{"formula": "IrCa2Si", "sg": "R3m", "xc": "r²SCAN+rVV10", "magnetic moment [μB per atom]": 0.0}